Calculated properties

Within r²SCAN, Au2MoO6Ru (P1) is found to have a total magnetic moment per atom of 0.1 μB per atom.
rock-salt PSn (Fm-3m) was studied in r2SCAN+rVV10, where its total magnetic moment per atom equals 0.0 μB per atom.
Within r²SCAN, SrZr2NbN5 (C2/m) is found to have a total magnetic moment per atom of 0.0 μB per atom.
Within r²SCAN, AuO4Pt (R-3m) (remark: the magnetic order is undecided) is found to have a total magnetic moment per atom of 0.2 μB per atom.
Within r2SCAN+rVV10, PNTe (P-62m) is found to have a total magnetic moment per atom of 0.0 μB per atom.
Within r²SCAN, HfO5ScY (I4/mmm) is found to have a total magnetic moment per atom of 0.0 μB per atom.
Within r²SCAN, NdRu2O5 (C2/c) (remark: 4f moments left out) is found to have a total magnetic moment per atom of 0.0 μB per atom.
Within r²SCAN, In2WN2 (P-3m1) is found to have a total magnetic moment per atom of 0.0 μB per atom.
Sc2GaTiO6 (P31m) was studied in r2SCAN+U, where its total magnetic moment per atom equals 0.0 μB per atom.
Zr4N5 (C2/m) was studied in r²SCAN, where its total magnetic moment per atom equals 0.0 μB per atom.
Al2BeO4 (Pnma) was studied in r2SCAN+rVV10, where its total magnetic moment per atom equals 0.0 μB per atom.
Ir2PtZr (P4/mmm) was studied in r²SCAN, where its total magnetic moment per atom equals 0.0 μB per atom.